DFT (r2SCAN) gives orthorhombic GaCrSe3 (Pnma) a Néel temperature of 81 K and a maximum spin-wave velocity of 3.3 km/s. DFT (r2SCAN) predicts that Li2C2 (Immm) (at 300 K) has a lattice thermal conductivity κL of 12 W/(m·K), a κ_lat without phonon-isotope scattering of 12 W/(m·K), a lattice thermal conductivity at a grain size of 100 nm of 9.7 W/(m·K), a phononic thermal diffusivity of 4.4 mm²/s and a heat-capacity-weighted anharmonic phonon linewidth as a percentage of frequency of 2.0. r2SCAN+U gives KCo(SeO4)2 (P-3) a formation energy from the elements of -1.09 eV atom⁻¹. DFT (r2SCAN) predicts that rhombohedral KZn2(BO3)Cl2 (R32) (at a temperature of 300 K) has a phonon thermal conductivity along the a axis of 1.8 W/(m·K), a lattice thermal conductivity κl in the b direction of 1.8 W/(m·K) and a phonon thermal conductivity parallel to c of 0.93 W/(m·K).